gas-phase dissociative ionization e⁻ + GaF3(thf) → GaF3 + THF⁺ + 2 e⁻, thf: tetrahydrofuran
functional: ωB97M-V//ωB97X-D3(BJ)
remark: not checked against measurements
thermochemical threshold at 0 K: 10.65 eV

inward diffusion of N at the Rh(111) surface, the most weakly bound atom of an adsorbed layer of 10.6 N atoms/nm² (6 per cell), with the others left on the surface, from its most stable site up to 2.15 Å deep to that 2.15 to 4.3 Å deep
functional: RPBE + harmonic transition-state theory on rescaled rev-vdW-DF2 geometries and vibrations
remark: not checked against measurements
rate constant at 200 °C expressed as log₁₀(k/s⁻¹): -0.6
rate constant at 300 °C expressed as log₁₀(k/s⁻¹): 1.8
rate constant at 400 °C expressed as log₁₀(k/s⁻¹): 3.5

substitutional C on one Si site 4.6 Å below the Si-terminated NiSi₂(111) surface, C moves off-site on relaxation
functional: RPBE on rescaled rev-vdW-DF2 geometries
remark: the same calculation in rev-vdW-DF2 missed its lab check on pure metals; a whole plane shifted sideways, so it may depend on the slab's size
ΔE for host + CH₄(g) → host with C in place of one Si + 2 H₂(g) + Si(s): 5.18 eV

isolated Y⁰–Os⁰ atom pair, lowest electronic state found, relative to the separated-atom limit
functional: scalar-relativistic CCSD(T)
remark: not checked against measurements; lacks spin-orbit coupling, which matters here; less sure, as one determinant describes the pair poorly
pair potential V(r) at r = 2 Å: -2.791 eV

gaseous Ti(OMe)3, name: trimethoxotitanium
functional: r2SCAN-D4//ωB97X-D3(BJ)
remark: not checked against measurements
vertical IP: 6.60 eV
adiabatic ionization potential: 6.40 eV

acac ligand detachment from Ru(acac)3* to give Ru(acac)2* + acac* on Ru(0001) with H preadsorbed at 7.5 × 10¹⁴ atoms/cm², 1.59 nm² cell, acac: acetylacetonate
functional: RPBE//rev-vdW-DF2
remark: any barrier to entering the layer is left out; DFT didn't follow the whole path
E_TS relative to the gas-phase reactant: 1.77 eV

aqueous [Sr(C6H4O2)(H2O)6], distorted dodecahedral, singlet, ligand bound by 2 phenolic O; ligand, in any protonation state: catecholate
functional: ωB97M-V/SMD//B3LYP-D4 with no outer waters
net atomic charge of strontium from intrinsic atomic orbitals: 1.80 e
intrinsic atomic orbital charge on the catecholate ligand: -1.65 e
average IAO charge per water ligand: -0.02 e
highest IAO charge on any H atom: 0.427 e

wurtzite AlN doped with 25% In on the cation sites, zero stress, single Al₃₆In₁₂N₄₈ SQS, monodomain state
functional: HSE
remark: not checked against measurements
C11: 348 GPa
C12: 132 GPa
C13: 106 GPa
C33: 347 GPa
C44: 98 GPa